| formula | symmetry | case | theory | remark | result |
|---|---|---|---|---|---|
| Sc3RbCu2O6 | C2/m | - | SevenNet-l3i5 (machine-learned potential) | - | volume 14.4 Å³/atom |
| LaMo2C2 | I4/mmm | - | HSE06 | - | calculated band gap 0.00 eV |
| SrLaAg2Sn2 | P-3m1 | - | LDA | doubtful: it includes the strain energy of another functional's geometry | formation energy -0.58 eV/atom |
| stannite Cu2ZnSiTe4 | I-42m | - | PBEsol | - | volume 26.0 Å³/atom |
| TaO2H | R3m | - | LDA | - | formation energy -1.95 eV/atom |
| ScZrAl4 | F-43m | - | PBEsol | - | lowest optical phonon at the zone centre (negative if imaginary) 160.1 cm⁻¹ |
| La2NbAsO8 | I-4m2 | (100)-plane biaxial strain: +1% | GW (G₀W₀@HSE06) | - | calculated band gap 6.97 eV |
| Ag2ZnSiTe4 | I-42m | - | PET-OMat-S (machine-learned potential) | - | volume 30.9 Å³/atom |